Calculated properties

DFT-r2SCAN predicts that La4LuSc3O12 (P-1) (+1.5% shear strain between [010] and [100]) has a harmonic mean of the directional hole effective masses of 1.162 m_e, a total energy per atom referenced to zero strain of 0.778 meV per atom and a shear stress of 1.217 GPa.
mBJ predicts that Mg2ZnO3 (P3m1) has a harmonic mean of the directional hole effective masses of 1.432 m_e.
DFT (LDA) predicts that Cd3ZnSeTe3 (R3m) (at a pressure of 1 GPa) has a harmonic mean of the directional hole effective masses of 0.158 m_e.
mBJ predicts that MgHfO3 (P4mm) (lattice fixed to that of MgTiO3) (remark: doubtful) has a harmonic mean of the directional hole effective masses of 1.701 m_e.
DFT-r2SCAN gives MgLaAlO4 (I4mm) a harmonic mean of the directional hole effective masses of 2.000 m_e.
rev-vdW-DF2 predicts that SiH (P-3m1) (-2% biaxial strain in the (0001) plane) (remark: doubtful) has a harmonic mean of the directional hole effective masses of 0.292 m_e.
DFT (LDA) predicts that GeSi2O6 (C222) (remark: doubtful) has a harmonic mean of the directional hole effective masses of 3.889 m_e.
GLLB-SC gives MgB2ZrO6 (R-3) (-2.25% biaxial strain parallel to (0001)) a harmonic mean of the directional hole effective masses of 3.145 m_e.
DFT-PBE gives CsPbIClBr (Pmmm) (+1.5% shear deformation between [010] and [100]) a harmonic mean of the directional hole effective masses of 0.185 m_e, a total energy per atom referenced to zero strain of 0.197 meV per atom and a shear stress of 0.092 GPa.
optB88-vdW predicts that Pb3SnI8 (P3m1) has a harmonic mean of the directional hole effective masses of 0.937 m_e.
WC gives In2ScAlN4 (Cm) a harmonic mean of the directional hole effective masses of 1.354 m_e.
DFT-PBEsol gives AlN a harmonic mean of the directional hole effective masses of 0.640 m_e.
DFT-PBE gives ordered Sc0.8In0.2N (R-3m) a harmonic mean of the directional hole effective masses of 0.398 m_e.
MS2 predicts that SiSnO4 (P-4m2) has a harmonic mean of the directional hole effective masses of 1.523 m_e.
DFT-r2SCAN gives Zn7SeSTe5 (Cm) a harmonic mean of the directional hole effective masses of 0.253 m_e.
DFT-PBEsol gives Ag2Nb8O21 (C2/m) (remark: doubtful) a harmonic mean of the directional hole effective masses of 2.314 m_e.